We ran r²SCAN+rVV10 on CdBr2 [P63mc] and found that its strain ε of the layer when freed from the bulk is 0.0 %, its interlayer spacing in the crystal is 6.28 Å and its shortest interlayer contact is 3.90 Å.